Simulation summary

The etch step (*O)SiF3 + Cl(g) → *O• + SiClF3(g) (Cl• breaking the last Si-O back bond, from the Si side; once the site has reacted with 2 HF) on α-cristobalite SiO2(101) with an F coverage of 4.9 nm⁻² (1.63 nm² cell) was studied in transition-state theory on HSE06-D3(BJ)//r2SCAN+rVV10 with a ωB97M-V cluster correction (remark: r2SCAN+rVV10 missed its lab check on barriers; semilocal DFT tends to lower or remove radicals' barriers), where its base-10 logarithm of the forward rate constant in s⁻¹ at 25 °C, with the adsorbed state as the initial state equals -16.5 and its base-10 logarithm of the forward rate constant in s⁻¹ at 250 °C, with the adsorbed state as the initial state equals -3.9.